Computed values

PBEsol gives a 2D sheet of iron(II) chloride a density of states within about 0.2 eV of the Fermi level of 0.710 states/eV per atom, a spin polarisation near the Fermi level of -100 %, a mean in-plane Young's modulus of the sheet of 40.85 N/m and a largest spin moment on one atom of 3.415 μB.
optB86b-vdW gives RuCoNiSi6 [No. 156] a density of states within about 0.2 eV of the Fermi level of 0.373 states/eV per atom.
r2SCAN gives WMoS6 [No. 99] a density of states within about 0.2 eV of the Fermi level of 0.221 states/eV per atom.
r2SCAN predicts that CSi7 [No. 146] ((0001) biaxial strain, ε = +1.6%) has a density of states within about 0.2 eV of the Fermi level of 0.100 states/eV per atom.
revTPSS gives HgPb [No. 187] a density of states within about 0.2 eV of the Fermi level of 0.402 states/eV per atom.
PBE gives NbW3CN3 [No. 8] ((001) biaxial strain, ε = -1.5%) a density of states within about 0.2 eV of the Fermi level of 0.361 states/eV per atom, an energy relative to the unstrained cell of 13.02 meV/atom and a mean in-plane stress, positive in tension of -12.96 GPa.
r2SCAN predicts that LuAu2In [Fm-3m] has a density of states within about 0.2 eV of the Fermi level of 0.394 states/eV per atom and a mean Fermi velocity of 9.454 10⁵ m/s.
WC gives LiAg [No. 156] (+1% strain applied along the [11-20] axis) a density of states within about 0.2 eV of the Fermi level of 0.325 states/eV per atom, a mean Fermi velocity of 9.746 10⁵ m/s and a uniaxial stress, positive in tension of 0.165 GPa.
LDA gives TiNbO4 [No. 119] (+1.5% strain applied along the [100] axis) a density of states within about 0.2 eV of the Fermi level of 0.671 states/eV per atom, a spin polarisation near the Fermi level of 36.61 % and a largest spin moment on one atom of 0.304 μB.
PBE predicts that MgSnAs2 [No. 160] (-1.5% strain applied along the [0001] axis) (remark: doubtful) has a density of states within about 0.2 eV of the Fermi level of 0.074 states/eV per atom.
PBEsol predicts that Co2NiCu2 [No. 156] (+1.5% strain applied along the [0001] axis) (remark: doubtful) has a density of states within about 0.2 eV of the Fermi level of 0.848 states/eV per atom, a spin polarisation near the Fermi level of -61.07 % and an energy relative to the unstrained cell of 2.295 meV/atom.
LAK predicts that NbMo3C2N2 [No. 6] (ε_biax = -2.4% in the (010) plane, all other strains zero) has a density of states within about 0.2 eV of the Fermi level of 0.262 states/eV per atom.
WC gives B2 HfOs a density of states within about 0.2 eV of the Fermi level of 0.179 states/eV per atom.
PBE gives Zr2TaNbN4 [No. 187] ((11-20) biaxial strain, ε = -0.75%) a density of states within about 0.2 eV of the Fermi level of 0.400 states/eV per atom, an energy relative to the unstrained cell of 2.509 meV/atom and a mean in-plane stress, positive in tension of -4.446 GPa.
PBE+D3(BJ) predicts that InGaPSb [No. 160] has a density of states within about 0.2 eV of the Fermi level of 0.155 states/eV per atom and a mean Fermi velocity of 3.750 10⁵ m/s.
PBE predicts that Pb2ZrNbO6 [No. 99] has a density of states within about 0.2 eV of the Fermi level of 0.274 states/eV per atom.